Calculated properties

PBEsol predicts that tantalum chromium molybdenum nitride (TaCrMo<sub>2</sub>N<sub>4</sub>) in P-6m2, no. 187 (uniaxial [11-20] strain of -0.75%) has a mean lateral strain ε<sub>lat</sub> of 0.172 %.
PBEsol gives cobalt zirconium silicide (Co<sub>2</sub>ZrSi<sub>2</sub>) in I4/mmm, no. 139 (uniaxial [110] strain of -2.25%) a mean lateral strain ε<sub>lat</sub> of 0.506 %.